Simulation summary

r²SCAN run on Mg₃AuGa₃ [#12] finished: theoretical density = 6.01 g/cm³, decomposition energy (negative if stable) = 19 meV atom⁻¹, E_coh per atom = 2.72 eV per atom, N(EF) = 0.27 per eV per atom
r²SCANh run on Mg₇Zn₁₆BiAs₁₆ [#12] finished: volume = 19 A^3/atom
r²SCAN+rVV10 run on AlSe [#160] finished: equilibrium crystal shape (ECS) elongation = 1, largest {hkl} Wulff area fraction = 76 %
HSE run on wurtzite GaN [#186] finished: calculated min. direct gap = 3.25 eV, calculated electronic band gap Eg with SOC included = 3.24 eV; vs measured: band gap 3.39 eV (300 K), band gap 3.3 eV (wurtzite)
r²SCAN run on HfPd3 [Pm-3m] finished: shear modulus G = 91 GPa, Young's modulus = 237 GPa
r²SCAN run on Eu₃InO (100) surface [#221] finished: r²SCAN adsorption energy E_ads of molecularly adsorbed NH₃ = -0.56 eV
r²SCAN+rVV10 run on Na₄HgSe₃ [#9] finished: theoretical density = 3.94 g/cm³, decomposition energy (negative if stable) = 52 meV atom⁻¹, E_coh per atom = 2.64 eV per atom
r²SCAN run on HoAu₃ (001) surface [#59] finished: vacuum work function = 4.3 eV
r²SCAN run on SrZnO2 [Pnma] finished: magnetization M = 0.0 μ_B/atom
G0W0 with spin-orbit coupling run on Cd₂SiS₄ [#82] finished: calculated Eg = 3.5 eV
r²SCAN+U run on Sr₂Fe₂OSe₂F₂ [#139] finished: compression modulus = 72 GPa
r²SCAN run on Mn6Ni16As7 [Fm-3m], (100) surface finished: vacuum work function = 4.9 eV
the study of doping limits (r²SCAN+rVV10, against HSE06's band edges) run on CuHgInTe3 [Cm] finished: n-type doping limit below the CBM = 0.135 eV, p-type doping limit above the VBM = -0.05 eV
r²SCAN run on Cu2GeTe3 [Imm2], (101) surface finished: DFT-r2SCAN adsorption energy of atomic hydrogen = -0.02 eV, CH₃ adsorption energy (r2SCAN) = 0.28 eV, r2SCAN adsorption energy of H relative to that of CH₃ = -0.31 eV
r²SCANh run on Bi₈ZrSi₇O₂₈ [#8] finished: formation energy per atom = -2.3 eV per atom
r²SCAN run on Sc3ZnGa2 [Cmcm], (112) surface finished: surface formation energy = 1.4 J/m2
r²SCAN run on NaAu₄Cd₂ [#139] finished: theoretical density = 12.31 g/cm³, decomposition energy (negative if stable) = 12 meV atom⁻¹, E_coh per atom = 2.69 eV per atom, N(EF) = 0.20 per eV per atom
an optimally tuned hybrid (PBE-based, with a spin-orbit correction) run on Cu2ZnSiSe4 [Pmn21] finished: calculated direct–fundamental bandgap difference (optimally tuned hybrid functional) = 0.00 eV
r²SCAN run on Zn2SiS4 [I-42m], (101) surface finished: surface formation energy = 0.4 J/m2
r²SCAN run on AsPO₅ (012) surface [#19] finished: surface formation energy = 1.2 J/m2
r²SCAN+rVV10 run on BiRhTe [P213] finished: calculated min. direct gap = 0.50 eV
the study of a defect in HSE06 (with r²SCAN+rVV10's lattice and size correction) run on Bi₃ScS₆ [#148], point defect Ta_Bi finished: HSE06 donor ionization energy = 0.30 eV, deepest defect transition level measured from the nearer of the VBM and CBM (HSE06) = 0.76 eV
r²SCANh run on MgGeP₂ [#122] finished: calculated min. direct gap = 2.18 eV, theoretical density = 3.01 g/cm³, decomposition energy (negative if stable) = 3 meV atom⁻¹; vs measured: MgGeP2 (sphalerite, F-43m): band gap 2.0 eV, density 2.92 g/cm³ (298 K, X-ray)
r²SCAN run on SrY₂Se₃ [#164] finished: formation energy per atom = -2.1 eV per atom
r²SCAN run on SrMg8Cd15S24 [P1], (-111) surface finished: surface formation energy = 0.5 J/m2
RPBE run on cementite-type Fe₃B (011) surface finished: RPBE adsorption energy of H = -0.62 eV, RPBE adsorption energy of S = -1.80 eV, RPBE adsorption energy of H relative to that of S = 1.18 eV
the study of a defect (r²SCAN, along one configuration coordinate) run on Nb12WO33 [C2], Sn on Nb's site finished: full width at half-maximum (FWHM) of the defect-related PL band at room temperature = 0.73 eV, defect Huang-Rhys factor S = 22.1
r²SCAN run on V₃Co₂₀B₆ (111) surface [#225] finished: DFT-r2SCAN adsorption energy of atomic oxygen = -1.499 eV
r²SCAN run on Mg₂ZnS₃ (110) surface [#36] finished: surface formation energy = 0.6 J/m2
r²SCAN+rVV10 run on RbLiPbF₆ [#163] finished: formation energy per atom = -2.6 eV per atom
r²SCANh run on Pb₈MnZr₇O₂₄ [#221] finished: calculated Eg = 2.9 eV
r²SCAN run on NaLaPdO₃ [#12] finished: theoretical density = 6.18 g/cm³, decomposition energy (negative if stable) = 40 meV atom⁻¹, E_coh per atom = 5.08 eV per atom